First-principles data

formula, method, remark, thermochemical threshold energy at 0 K [eV]
gas-phase dissociative ionization e⁻ + SiEt(OMe) → SiEt⁺ + OCH3 + 2 e⁻, PBE0-D3(BJ)//ωB97X-D3(BJ), not checked against measurements, 11.25
fragmentation of gaseous SbH₂(SiH₃) into SbH₂ and SiH₃⁻ upon electron capture, ωB97M-V//ωB97X-D3(BJ), not checked against measurements, 1.01
gas-phase ion-pair formation e⁻ + SiH2(NHtBu) → SiH(NHtBu)⁺ + H⁻ + e⁻, CCSD(T)//ωB97X-D3(BJ), not checked against measurements, 9.37
the gas-phase dissociative electron attachment e⁻ + Zn(SH)2 → Zn(SH) + SH⁻, CCSD(T)//ωB97X-D3(BJ), not checked against measurements, 1.41